{"formula": "hydrogen interstitial (H_i) in a-InGaZnO4 quenched at a rate of 3 K/ps", "xc": "DD-PBE0", "remark": "a learned potential made the glass; not checked against measurements; some of its traps are shallow in r2SCAN, and may ionise in a larger cell", "standard deviation over sites of the Fermi level at which charge states +1 and -1 have equal formation energy [eV]": 0.18, "site-to-site variation (standard deviation) of the +1/-1 level, after any energetically favourable hop at each charge [eV]": 0.18}